formula; symmetry; theory; result
Cs3La2Br9; R-3c; r²SCAN+rVV10; "field gradient Vzz (Cs) -3.30 ×10²¹ V/m²; field gradient's asymmetry (Cs) 0.32; quadrupole coupling size (Cs) 0.273 MHz; highest NQR line (Cs) 0.058 MHz; field gradient Vzz (La) 5.99 ×10²¹ V/m²; field gradient's asymmetry (La) 0.00"
tetragonal Al₃GaLa₂Zn₄; P-4m2; r2SCAN; "field gradient Vzz (La) 5.32 ×10²¹ V/m²; field gradient's asymmetry (La) 0.29; quadrupole coupling size (La) 26.5 MHz; highest NQR line (La) 5.63 MHz; field gradient Vzz (Ga) -5.68 ×10²¹ V/m²; field gradient's asymmetry (Ga) 0.00"